## Si(SiH$_{3}$)$_{2}$F-H + H$_{2}$O$_{2}$ + NH$_{3}$ reaction in water oxidizing the Si-H bond (silicon cluster model), 3 further explicit waters, etchant at 1 mol/L, its parts already together, multistep oxidation
ωB97M-V/SMD//B3LYP-D4 results
remark: this method missed its lab check; no saddle was found, so a constrained structure stands in for it
electronic energy of the first transition state relative to the separated reactants (Si-O forms and H transfer): -17.6 kJ/mol

## cleavage of the Si–N bond in the silicon nitride model cluster Si(NHSiH$_{3}$)F$_{2}$-NHSiH$_{3}$ by aqueous OH⁻ in the presence of N(CH$_{3}$)$_{4}$⁺, 3 further explicit waters, etchant at 1 mol/L, its parts already together, associative path
ωB97M-V/SMD//B3LYP-D4 results
remark: this method missed its lab check; the vibrations don't confirm a saddle
electronic energy of the first transition state relative to the separated reactants (Si-O forms and H transfer): -34.2 kJ/mol

## Ge–Ge bond oxidation in GeH(GeH$_{3}$)(OH)-GeH$_{3}$ (a germanium cluster model) by H$_{2}$SO$_{5}$ in aqueous solution, 3 further explicit waters, etchant at 1 mol/L, its parts already together, multistep oxidation
ωB97M-V/SMD//B3LYP-D4 results
remark: this method missed its lab check; no saddle was found, so a constrained structure stands in for it
electronic energy of the first transition state relative to the separated reactants (Ge-O forms): -28.2 kJ/mol

## aqueous cleavage of the Si-Si bond of SiH(OSiH3)(SiH3)-SiH3 (a cluster model of silicon's native oxide) by F⁻ with NH4⁺, 3 further explicit waters, etchant at 1 mol/L, its parts already together, associative path
ωB97M-V/SMD//B3LYP-D4 results
remark: this method missed its lab check; no saddle was found, so a constrained structure stands in for it
electronic energy of the first transition state relative to the separated reactants (Si-F forms): -17.8 kJ/mol
electronic energy of the second transition state relative to the separated reactants (Si-Si breaks): 12.6 kJ/mol

## F⁻-induced Si–O bond scission in Si(CH$_{3}$)$_{2}$(OH)–OSi(OH)$_{3}$ (low-k SiCOH cluster model) in aqueous solution, 3 further explicit waters, etchant at 1 mol/L, associative path
ωB97M-V/SMD//B3LYP-D4 results
remark: this method missed its lab check; no saddle was found, so a constrained structure stands in for it
electronic energy of the first transition state relative to the separated reactants (Si-F forms): -31.4 kJ/mol

## solution-phase Si–Cl scission by HF (halogen-etched silicon model cluster Si(SiH$_{3}$)$_{3}$–Cl, water as solvent), 6 further explicit waters, etchant at 1 mol/L, associative path
ωB97M-V/SMD//B3LYP-D4 results
remark: this method missed its lab check; no saddle was found, so a constrained structure stands in for it
electronic energy of the first transition state relative to the separated reactants (Si-F forms): -22.8 kJ/mol
electronic energy of the second transition state relative to the separated reactants (Si-Cl breaks): -65.0 kJ/mol

## Hf–O bond cleavage of the Hf(OH)$_{3}$–OAl(OH)$_{2}$(H$_{2}$O) cluster (a doped/mixed HfO$_{2}$ model) by H$_{2}$O$_{2}$ in water, O–O bond retained, 3 further explicit waters, etchant at 1 mol/L, a path on which the metal first binds the new group
ωB97M-V/SMD//B3LYP-D4 results
remark: this method missed its lab check; includes the metal's uptake of water; the metal may hold too few waters; forms with a further bridge, which can be much lower, were left out
electronic energy of the first transition state relative to the separated reactants (Hf-O forms): -132.1 kJ/mol
electronic energy of the third transition state relative to the separated reactants (3 H transfers): -121.3 kJ/mol

## aqueous-phase germanium–oxygen bond cleavage by HF in germanium modeled as the GeH$_{2}$(GeH$_{3}$)–OH cluster, 3 further explicit waters, etchant at 1 mol/L, associative path
ωB97M-V/SMD//B3LYP-D4 results
remark: this method missed its lab check
electronic energy of the first transition state relative to the separated reactants (Ge-F forms and 4 H transfers): 13.3 kJ/mol